Computed values

intermetallic V3Mo8 in C2/m, monoclinic by SevenNet-l3i5 (machine-learned potential) → volume 15 Å³/atom
TiV2Si6 in C222, (001) surface, 12.8 Å film by DFT (r2SCAN) → work function Φ 4.2 eV
intermetallic PrCd2, (10-10)-oriented film, approximately 9 Å thick by hybrid DFT (HSE06) → work function Φ 4.3 eV
BaBiS2F(100) surface in P4/nmm, tetragonal, thickness t = 10.3 Å by hybrid DFT (HSE06) → ⟨dNN⟩ 2.571 Å, film thickness (nucleus to nucleus) 8.995 Å, shortest nearest-neighbor distance 2.383 Å
Bi3InSb2Te9 in Cm, monoclinic, two-dimensional crystal, 1-layer by DFT (LDA) → hole eff. mass (directional harmonic avg.) 0.493 mₑ
ordered PbS0.6Se0.4 in I4/mmm, tetragonal by r2SCAN+rVV10 → E_f -0.7 eV atom⁻¹
intermetallic Rh2In2Sn(100) surface in P4/mbm, tetragonal, thickness t = 10.6 Å by DFT (r2SCAN) → E_surf 1.2 J m⁻²
ordered GaP0.2As0.8(100) surface in I-4m2, tetragonal, thickness t = 4.0 Å by hybrid DFT (HSE06) → calculated band gap Eg 2.3 eV; vs experiment: GaP0.2As0.8 (alloy, F-43m): band gap 1.67 eV (polycrystal, 1e+17 carriers per cm³, 300 K, direct, electroreflectance)
intermetallic MnPd3Al4(110) surface in P4/mmm, tetragonal, thickness t = 8.4 Å by HSE12 (remark: doubtful: it includes the strain energy of another functional's geometry) → E_surf 1.2 J m⁻²
Ba3InS4Cl in I4/mcm, tetragonal, neutral lithium interstitial (Li(i)), 36-atom supercell by DFT (PBEsol) → total spin moment per cell 1 Bohr magnetons, largest atomic spin magnetic moment 0.142 Bohr magnetons
tungsten titanium molybdenum sulfide WTiMo2S8 in Pmm2, orthorhombic by MS0 → density of states within about 0.4 eV of the Fermi energy 0.263 states/eV per atom
Pb3Zr2SnO9 in Cm by AM05 (remark: doubtful) → conduction-band effective mass 0.37 mₑ